At the PBE0-D3(BJ) on r²SCAN+rVV10 geometries level, one CO2 molecule in phosphorus-doped oxide (PSG) with 1 P per 8 Si (Si$_{32}$P$_4$O$_{74}$ cell) (most stable location in one simulation box, center-to-nearest-atom distance in undisturbed glass: 2.78 Å, shortest contact: C···O 2.82 Å) (remark: not checked against measurements; the glass is a bond-switching model) shows a solution energy (from the free gas, negative if bound) of -0.43 eV. At the optB88-vdW//r²SCAN+rVV10 level, HfI4 adsorbed on a full inhibitor layer of bis(dimethylamino)dimethylsilane (bound by SiMe2(NMe2)2 → SiC4H12N* + C2H6N*; 1.3 per nm²) on clean tungsten (110) surface (1.48 nm² surface unit cell) (remark: not checked against measurements; it binds more strongly between the inhibitors) shows a molecular adsorption energy (negative if bound) of -0.69 eV.